{"compound": "CCHCHC* + O* → CCHCC* + OH* on Rh(211)", "method": "optB88-vdW//rev-vdW-DF2", "remark": "not checked against measurements", "energy of reaction with all species adsorbed separately [eV]": 0.57}
{"compound": "CCHC(C)CHC* → CCHCCHC* + C* on Ru(101̄1)", "method": "optB88-vdW//rev-vdW-DF2", "remark": "not checked against measurements", "energy of reaction with all species adsorbed separately [eV]": -0.04}